vdW-DF2 run on FeCo2 (space group R3m), -3% biaxial strain in the (10-10) plane finished: net spin moment = 1.79 μB/atom
DFT (r2SCAN) run on tetragonal Fe4 S1 Te3 (space group #99) finished: net spin moment = 1.13 μB/atom
DFT (PBE) run on cubic C6 Fe21 Nb2 (space group #225) finished: net spin moment = 1.25 μB/atom
vdW-DF2 run on orthorhombic Hf1 N2 V1 (space group #40) finished: net spin moment = 0.10 μB/atom
DFT (PBEsol) run on CuSn3O4 (space group P4/mmm), on the lattice of CdSn3O4 finished: net spin moment = 0.00 μB/atom
DFT (r2SCAN) run on cubic Al2 Fe1 La1 O6 (space group #225) (remark: not the ground state) finished: net spin moment = 0.50 μB/atom
DFT (r2SCAN) run on MnRuCo2Pb2 (space group P-3m1), +1.5% uniaxial strain along [1-100] finished: net spin moment = 1.05 μB/atom
optB88-vdW run on MnPdCo2 (space group P4mm) finished: net spin moment = 1.71 μB/atom
DFT (PBEsol) run on Ti4FeIr2Co (space group R-3m) finished: net spin moment = 0.28 μB/atom
DFT-LDA run on trigonal S1 Se3 V1 W1 (space group #156), on the lattice of NbWSSe3 finished: net spin moment = 0.11 μB/atom
DFT-LDA run on orthorhombic Co1 Fe2 Pt1 (space group #63), +4.5% shear strain between [010] and [100] finished: net spin moment = 1.83 μB/atom
DFT (PBEsol) run on cubic O3 Sm1 V1 (space group #221) finished: net spin moment = 1.13 μB/atom
DFT (PBE) run on tetragonal Co1 Mn3 (space group #123), +2% biaxial strain in the (001) plane (remark: doubtful) finished: net spin moment = 1.46 μB/atom
DFT (r2SCAN) run on monoclinic Ag1 F2 O2 V1 (space group #11) finished: net spin moment = 0.00 μB/atom
DFT (PBEsol) run on Mn3Cd3O8 (space group C2/m), +0.75% uniaxial strain along [010] finished: net spin moment = 0.74 μB/atom
PW91 run on orthorhombic Nb1 O4 Ru1 (space group #65) finished: net spin moment = 0.16 μB/atom
DFT-LDA run on MnCoNi6 (space group P4/mmm) finished: net spin moment = 1.06 μB/atom
DFT (PBEsol) run on tetragonal Mn1 Ni3 Pd1 Pt3 (space group #99) finished: net spin moment = 0.68 μB/atom
DFT-LDA run on CoCu (space group Cmmm) finished: net spin moment = 0.79 μB/atom
DFT (r2SCAN) run on Sr2VReS6 (space group Fm-3m) finished: net spin moment = 0.00 μB/atom
DFT (PBEsol) run on alpha-VSO5, spins ferromagnetic finished: net spin moment = 0.14 μB/atom
DFT (PBE) run on rhombohedral Co1 Rh1 (space group #166), +3% biaxial strain in the (0001) plane finished: net spin moment = 1.25 μB/atom
PBE+U run on tetragonal Co1 Cu2 F4 (space group #91) finished: net spin moment = 0.00 μB/atom
DFT (PBE) run on cubic Ni2 Sb1 W1 (space group #225) finished: net spin moment = 0.25 μB/atom